diamond cubic Si (Fd-3m), S-vacancy complex, charge -1, spin 1/2, about Cs symmetry, nucleus: Si with 4 Si at 2.36 to 2.38 Å, 6.24 Å from the atom with the most spin, mean of 2 alike
functional: PBEsol on HSE06 geometries
remark: not a gapped ground state in this method; sensitive to the k-mesh; rough, as it's sensitive to the k-mesh; the isotropic part lacks core polarization
isotropic ²⁹Si hyperfine coupling a: -7.05 MHz
axial ²⁹Si hyperfine coupling b (A∥ = a + 2b): -0.83 MHz

the aqueous cleavage of the Ge-Ge bond of GeH2(OH)-GeH3 (a cluster model of germanium) by HF, 3 further explicit waters, etchant at 1 mol/L, associative path
functional: B3LYP-D4/C-PCM
remark: this method missed its lab check; ωB97M-V's barriers for Ge and SiGe are far above those from measured etch rates
Gibbs energy rise at 25 °C (between the two points that set ωB97M-V's barrier): 149.2 kJ/mol